DFT results

KCaAsO4·8H2O in Amm2, #38 | r2SCAN+rVV10 | E_above_hull 0.0 meV atom⁻¹ | cohesive energy Ec 3.88 eV atom⁻¹ | density 2.09 g/cm³